Simulation summary

At the PBE level, the (111) facet of L12 Ni₃Mn (Pm-3m, #221) (t_film = 4.1 Å) shows an E_surf of 2.0 J m⁻².
At the PET-OMat-S (machine-learned potential) level, the (010) surface of NiAuSn8 (C222) (11.4 Å film) shows an E_surf of 0.3 J m⁻².
According to PW91, the (001) surface of Nb2VCN2 (I4/mmm) (13.4 Å film) (remark: doubtful: it includes the strain energy of another functional's geometry) has an E_surf of 0.5 J m⁻².
At the PET-MAD-S 1.6 (machine-learned potential) level, the (10-10) facet of tungsten mononitride (P6₃/mmc, #194) (t_film = 4.9 Å) shows an E_surf of 0.8 J m⁻².